La2Lu2SiGeO [I4mm] was studied in HISS, where its calculated Eg equals 0.00 eV.

Sn2VReS8 [No. 44] was studied in r2SCAN+D3(BJ), where its calculated Eg equals 0.00 eV.

Within M08-HX, RbMgCrCl6 [No. 149] (at the lattice parameters of RbMgCrBr6) is found to have a calculated Eg of 6.82 eV.

Zr3Ir2Cu [No. 123] (at the lattice parameters of Zr3Co2Cu) was studied in r2SCAN, where its calculated Eg equals 0.00 eV.

Within r2SCAN, YH3 (yttrium(III) hydride) [No. 59] is found to have a calculated Eg of 1.29 eV. In experiments on YH3 (hexagonal, P-3c1), the band gap is 2.6 eV.

Within BEEF-vdW, α-TiAu ((001)-plane biaxial strain: +2%, cell clamped out of plane) is found to have a calculated Eg of 0.00 eV.

CsMgZn3As3 [Pmm2] was studied in HSE06, where its calculated Eg equals 1.02 eV.

BaSrBi4O12 [No. 12] ((001)-plane biaxial strain: +1.6%, cell clamped out of plane) was studied in DSH, where its calculated Eg equals 3.59 eV.

Within HSE06@PBE, 2H-PbI2 [P-3m1] is found to have a calculated Eg of 2.86 eV. Experiment gives it a band gap of 2.3 eV (hexagonal, 300 K, direct).

Within BEEF-vdW, Rb2AlF6 [No. 164] (15 GPa) is found to have a calculated Eg of 0.00 eV.

Within LDA, Sn2Cd3Se2Te3 [No. 44] is found to have a calculated Eg of 0.00 eV.

BaBe2CdB2O6F2 [P-3] (on the lattice of BaBe2ZnB2O6F2) was studied in HSE06, where its calculated Eg equals 6.62 eV.